unsupported ultrathin film of alpha-phase Al2O3 (corundum, R-3c) consisting of 6 cation layers parallel to (10-10), indices based on a 4.8 × 4.8 × 13.0 Å unit cell, bare surfaces / PBEsol on r²SCAN+rVV10 geometries (remark: not checked against measurements) / surface energy per unit area (mean of both faces): 2.29 J/m^2 / energy relative to the bulk α (corundum, R-3c) phase: 733.4 meV per cation / absolute value of the vacuum-level discontinuity across the film: 0.00 eV
gas-phase elimination of an atomic chlorine anion from CCl2Br⁻ to leave CClBr / ωB97M-V//ωB97X-D3(BJ) (remark: not checked against measurements) / energy change on dissociation at 0 K: 1.43 eV
the aqueous reaction H2O + Hf(OH)3(OAl(OH)2(H2O)) → Al(OH)3(H2O) + Hf(OH)4, undissociated molecules at 1 mol/L in pure water, no explicit solvent / ωB97M-V/C-PCM//B3LYP-D4 (remark: checked against only a few measurements) / reaction free energy at 25 °C: 16.5 kJ mol⁻¹
ZrIrSn in P-62c, cell and coordinates from the r²SCAN meta-GGA / hybrid DFT (HSE06) / vF (Fermi-surface average): 2.80 ×10⁵ m/s
the gas-phase dissociative ionization e⁻ + Al(vinyl)3 → Al(vinyl)2 + C2H3⁺ + 2 e⁻ / PBE0-D3(BJ)//ωB97X-D3(BJ) (remark: not checked against measurements) / thermochemical onset at 0 K: 12.46 eV
Ga2O3 model cluster Ga(OH)2(H2O)-OGa(OH)2(H2O) at the second transition state of its gallium–oxygen bond scission by HCl in aqueous medium, 3 further explicit waters, etchant at 1 mol/L, its parts already together, a path on which the metal first binds the new group; at this point: Ga-O breaks / B3LYP-D4/C-PCM / length of the Ga–O bond to the leaving group: 2.685 Å / absolute value of the imaginary frequency: 91 cm⁻¹
Pt in place of one Al atom 4.3 Å below the Al/Rh-terminated RhAl(110) surface / rev-vdW-DF2 (remark: this method missed its lab check on pure metals) / Pt-for-Al substitution energy vs. solid platinum and aluminum: 2.73 eV
the first transition state in the aqueous cleavage of the Si-N bond of Si(NH2)2-NH in the ring Si(NH2)2NH(SiH2NH) (a cluster model of silicon nitride) by H3PO4, 3 further explicit waters, etchant at 1 mol/L, associative path; at this point: Si-O forms / B3LYP-D4/C-PCM / length of the Si–N bond to the leaving group: 1.733 Å / absolute value of the imaginary frequency: 74 cm⁻¹ / length of the forming Si–O bond: 2.544 Å / attack angle relative to the bond to the leaving group: 166 °
Ti-doped m-HfO2 (P21/c), 6.25 cat% Ti, on a (111) polar-phase template at +1% epitaxial strain, in its own energetically favored orientation, one Hf30Ti2O64 quasirandom configuration / HSE06 on r²SCAN+rVV10 geometries (remark: not checked against measurements; the monoclinic phase is strongly distorted) / calculated energy gap (counting any defect levels): 5.01 eV
the reaction CCN* → C2* + N* on Si-terminated NiSi2(111) / harmonic transition-state theory on RPBE//rev-vdW-DF2 (remark: the surface itself rearranges; a much lower path may exist) / 200 °C forward rate constant, log10(k/s⁻¹): -10.5 / 300 °C forward rate constant, log10(k/s⁻¹): -6.4 / 400 °C forward rate constant, log10(k/s⁻¹): -3.5 / base-10 logarithm of the per-site reverse rate constant in s⁻¹ at 300 °C and unit coverages: 5.6
reaction AlH(CH3)2* + TaF5* → AlH(CH3)2F* + TaF4* on the Al-terminated Al3Ta(110) surface / RPBE//rev-vdW-DF2 (remark: this method puts whole depositions too far uphill) / ΔE_rxn (species adsorbed separately): -0.66 eV
C2H6* on mixed Ru/Si-terminated RuSi(110) (CsCl structure) / detailed balance with unit sticking on r²SCAN+rVV10//rev-vdW-DF2 (remark: the same calculation in rev-vdW-DF2 missed its lab check on binding energies) / log10 of the desorption rate constant in s⁻¹ at 200 °C: 11.3 / log10 of the desorption rate constant in s⁻¹ at 300 °C: 11.7 / log10 of the desorption rate constant in s⁻¹ at 400 °C: 12.0
gaseous InMe(SiMe3), name: methyl(trimethylsilyl)indium / ωB97X-D3(BJ) / In Hirshfeld charge: 0.24 e / sum of Hirshfeld atomic charges over the CH3 ligand: -0.21 e / Hirshfeld charge on the trimethylsilyl ligand: -0.04 e / Hirshfeld spin population on the In atom: 0.70 / Hirshfeld spin population ρs(CH₃): 0.10 / Hirshfeld spin population on the trimethylsilyl ligand: 0.20
GaN(0001) with NH2 and NH3 coadsorbed in a 3:1 ratio and occupying all top-layer Ga sites, band of the rock of NH2 bonded to Ga (mixed with the wag of NH2 bonded to Ga; the 3rd highest in wavenumber of 3 such; 2 modes per cell), slab model with a cell area of 1.0 nm² / r²SCAN+rVV10 (remark: not checked against measurements; the slab has an unscreened polarization field) / per-cell infrared absorption intensity for light polarized normal to the surface: 0.0 km/mol
bare (0001)-oriented ruthenium surface, C atom (in CO; bonded to O, and to Ru of the surface; one of 2 alike) of the adsorbed product of the step Co(C5H5)(CO)* → Co(C5H5)* + CO* (earlier: CoCp(CO)2 dissociates at its bond to CO), surface concentration Γ = 0.99 nm⁻² / RPBE ΔSCF on r²SCAN+rVV10 geometries (remark: not checked against measurements; not fully relaxed in its magnetic state; may be in another magnetic state; the product may have lower forms) / C 1s binding energy shift vs. C bound to O and Co in gaseous CpCo(CO)2 (adsorbate-free surface's work function added): -2.22 eV
amorphous carbon-doped silicon oxide (SiCOH) with a methyl/Si molar ratio of one third (represented by Si30C10O55H30), one Ne atom, bottleneck site of one supercell, within a ring formed by 13 Si and 13 O atoms, centred 1.55 Å from the closest atom of the undistorted network, shortest contact Ne···H = 2.25 Å / r²SCAN+rVV10 (remark: not checked against measurements; the glass is a bond-switching model) / permeation activation energy EP (maximum along the most favorable pathway through the glass, measured from the free gas): 0.16 eV / bottleneck energy of the easiest diffusion path through the glass, relative to the most stable site: 0.31 eV / zero-point vibrational energy correction to the permeation barrier height: 0.02 eV
180° domain wall on the (100) plane of Pca2_1 Zr0.75Hf0.25O2, with the tetragonal pattern kept and the polar layers shifted by half a cell, cations ordered with one Hf in each 12-atom cell / DFT (r2SCAN) (remark: not checked against measurements; the cell's two walls may interact) / domain wall formation energy (DWE): 355.1 mJ/m² / DW motion barrier for a uniform one-step displacement of the whole wall, O confined to its cation tetrahedron: 8.3 mJ/m²
gas-phase fragmentation of the loose ion–neutral complex CF3OH⁻ to H⁻ + CF3O, parent molecule: trifluoromethanol / ωB97M-V//ωB97X-D3(BJ) (remark: not checked against measurements) / energy change on dissociation at 0 K: 4.84 eV
aqueous-phase hydrolysis of the In-O linkage by water in the InF2(H2O)-OIn(OH)2(H2O) cluster representing In2O3, hydrolysis in pure water, 3 additional explicit water molecules / r²SCAN-D4/SMD//B3LYP-D4 (remark: this method missed its lab check; includes the metal's uptake of water; the metal may hold too few waters; forms with a further bridge, which can be much lower, were left out) / free energy of the pre-reaction complex with respect to the isolated reactants at 25 °C: -69.3 kJ mol⁻¹ / activation free energy ΔG‡ for breaking the In-O bond at 25 °C (referenced to infinitely separated reactants): -22.1 kJ mol⁻¹ / Gibbs free energy change from the separated reactants to the product complex at 25 °C: -50.4 kJ mol⁻¹
β-Si3N4(0001) covered with NH2 (6.0 nm⁻²) and NH (6.0 nm⁻²), band of the antisymmetric Si-N stretch of NH bonded to two Si (one mode per cell) at the reacting site before the step N-H* + Hf(OMe)4 → N-Hf(OMe)3* + MeOH, slab model with a cell area of 1.5 nm² / rev-vdW-DF2 (remark: such values missed their lab check in r2SCAN+rVV10; less sure, as it couples to atoms that were held) / harmonic vibrational wavenumber ν̃: 927 cm⁻¹
wurtzite ZnO doped with 25% Cd on the cation sites, (0001) film, +3% biaxial strain, one Zn36Cd12O48 SQS / DFT (PBEsol) (remark: not checked against measurements; the gap is narrow, which makes responses unsure) / static dielectric constant perpendicular to c at fixed strain: 12.46 / ε33^S (static): 13.41
Pt2Al3 in P-3m1, Pt on Al's site, the 2d Al site / DFT (r2SCAN) / Ω_rel (supercell size: 180 sites): 3.0 Å3 / distance from the point-defect atom to the closest aluminum atom: 2.67 Å / Pt defect-atom offset from the site center, Δr: 0.07 Å / Bader charge of the Pt defect atom: -1.11 e
Os substitutional at the Mo site of freestanding single-layer 2H-MoSe2 / r²SCAN+rVV10 (remark: such values missed their lab check) / (0/-1) thermodynamic transition level above the valence band edge: 1.67 eV / (0/-1) thermodynamic transition level below the conduction band edge: -0.10 eV / ε(0/-1) − E_vac: -3.91 eV
reaction Co(tmeda)Cl2* → Co(CH3N(CH2)CH2CH2N(CH3)CH3)Cl2* + H* on Co/Si-terminated CoSi(100), tmeda: tetramethylethylenediamine / rev-vdW-DF2 (remark: this method puts whole depositions too far uphill) / ΔE_rxn (species adsorbed separately): 0.44 eV